Computed values

rev-vdW-DF2//r2SCAN+rVV10 run on pristine Ru(0001), reaction Zr(NMe2)4 → Zr(NMe2)3* + NMe2* (Zr(NMe2)4 = tetrakis(dimethylamido)zirconium), A = 1.01 nm² per cell (remark: not checked against measurements) finished: reaction energy (from the separated reactants to the adsorbed products) = -3.36 eV
RPBE//r2SCAN+rVV10 run on pristine Mo(110), reaction SiH3(NiPr2) → SiH2(NiPr2)* + H* (SiH3(NiPr2) = (diisopropylamino)silane), A = 1.12 nm² per cell (remark: not checked against measurements) finished: reaction energy (from the separated reactants to the adsorbed products) = -2.11 eV